Calculated properties

Ba3SrO8 (Immm)
functional: r²SCAN+D3(BJ)
average high-frequency dielectric constant: 3.302
static refractive index n(0) averaged over directions: 1.817

rhombohedral CaCu₂Sn (R3̄m, no. 166)
functional: r2SCAN
remark: without LO-TO splitting
highest Γ-point phonon frequency: 207 cm-1

tetragonal MgSbTa (P4/nmm, no. 129)
functional: HSE06
lowest zone-centre optic mode frequency (negative when imaginary): 65.09 cm-1

hexagonal NiPTa (P6̄m2, no. 187), using the HfNiP cell parameters
functional: r2SCAN
mean nearest-neighbour (NN) spacing: 2.365 Å
avg. NN distance at the Ta site (12 neighbors): 2.798 Å